Simulation summary

compound & symmetry & system & method & remark & result \\
\hline
monoclinic Al3Pt2Sr2 & C2/m & - & r2SCAN & - & lattice constant a 11.47 Å; lattice constant b 4.185 Å; lattice constant c 7.551 Å; density 6.897 g/cm³; mean distance to the nearest neighbour 2.724 Å; β of the conventional cell 120.9 ° \\
cubic NbSnTi2 & Fm-3m & neutral Ti-site vacancy (V_Ti), periodic cell with 32 atoms & r2SCAN & - & mean outward shift of the defect site's first shell of neighbours -0.080 Å; largest shift of a host atom 0.086 Å \\
orthorhombic ordered Sc0.5In0.25Al0.25N & Cmmm & Cd-on-Sc substitution (Cd_Sc), 1 out of 8 & r2SCAN & - & lattice constant a 6.307 Å; lattice constant b 8.931 Å; lattice constant c 3.139 Å; mean distance from the doped site to its 6 nearest neighbours 2.318 Å; change in volume per atom 0.994 % \\
orthorhombic CdCu2Se2SnTe2 & Fmm2 & I-on-Te substitution (I_Te), 1 out of 8 & r2SCAN & - & lattice constant a 8.559 Å; lattice constant b 8.567 Å; lattice constant c 12.07 Å; mean distance from the doped site to its 4 nearest neighbours 2.875 Å; change in volume per atom 1.141 % \\
CaPb2O2Cl2 & C2/m & - & vdW-DF2 & - & hole mass (harmonic mean over directions) 1.753 m_e \\
tetragonal CuFeO3SSr2 (100) & P4/nmm & t_film = 9.6 Å & PBEsol & doubtful: a reported test of magnetic order or of stability may not show what is said of it & net moment 0.54 μB per atom \\
orthorhombic Ag3Sr2Zn & Fmmm & Ba-on-Sr substitution (Ba_Sr) (next to 8 Ag and 4 Zn), 1 out of 12 & MACE-MPA-0 (machine-learned potential) & - & substitution energy 0.12 eV \\
trigonal Al5PdY3 & P31m & neutral Al-site vacancy (V_Al) (6-fold site), periodic cell with 27 atoms & r2SCAN & - & mean outward shift of the defect site's first shell of neighbours 0.039 Å; largest shift of a host atom 0.145 Å \\
CaYIr4 & F-43m & neutral Ir-on-Y antisite, 24-atom cell & r2SCAN & - & density of states within about 0.4 eV of the Fermi level 0.776 states/eV per atom \\
trigonal Fr3SeTe & P3 & neutral Fr-site vacancy (V_Fr) (site 2 of 2), periodic cell with 30 atoms & r2SCAN & doubtful & net spin moment of the cell 0.462 μB; largest spin moment on one atom 0.089 μB \\
tetragonal Ni9TiZr2 & P4/mmm & neutral antisite Zr on the Ni sublattice (Zr_Ni) (site 3 of 4), 48-atom cell, chemical potentials of the pure elements & r2SCAN & - & defect formation energy 2.31 eV \\
In2AlAsSb2 & I-4m2 & (100) surface, 6.6 Å film & r2SCAN+rVV10 & - & ionization potential 4.91 eV \\